Simulation summary

| compound | symmetry | case | method | result |
|---|---|---|---|---|
| Al<sub>3</sub>ZnTi<sub>2</sub> | No. 166 | - | PBEsol | theoretical band gap E<sub>g</sub> 0.00 eV |
| wurtzite-derived Zn<sub>2</sub>PN<sub>3</sub> | - | - | LDA | cell volume per atom 10.1 Å³ per atom |
| MoHfP | No. 189 | keeping the HfTiP lattice | LDA | DOS near E<sub>F</sub> (about ±0.2 eV) 0.429 states/eV per atom |
| GeNb<sub>3</sub>C<sub>3</sub>Sn | No. 38 | - | LDA | formation energy 0.41 eV atom⁻¹ |
| FeRh2In | P4/mmm | -4.5% uniaxial strain along [100], other dimensions held | r2SCAN | lowest ω<sub>opt</sub>(Γ) (< 0 if imaginary) 145.0 cm^-1 |
| B2 ZnMn | No. 221 | keeping the MnAl lattice | HISS | theoretical band gap E<sub>g</sub> 0.00 eV |
| AlInCu<sub>2</sub>Pt<sub>2</sub>Ti<sub>2</sub> | No. 115 | - | r2SCAN+rVV10 | cell volume per atom 14.9 Å³ per atom |
| Al<sub>2</sub>NbTi | No. 123 | - | PBEsol | cell volume per atom 16.0 Å³ per atom |
| Hg<sub>3</sub>BeS<sub>4</sub> | No. 121 | biaxially strained by +1% in the (001) plane | PBEsol | cell volume per atom 22.0 Å³ per atom |
| PtPdTi<sub>6</sub> | No. 200 | - | PET-OMat-S (machine-learned potential) | incompressibility 144 GPa |
| HfZr4S3Se7 | P3m1 | +3% uniaxial strain along [11-20] | r2SCAN+rVV10 | cell volume per atom 25.1 Å³ per atom |
| Mg2Zn3O5 | I4/mmm | +1% biaxial strain in the (001) plane | PET-OMAD-S+D3(BJ) (machine-learned potential) | cell volume per atom 9.5 Å³ per atom |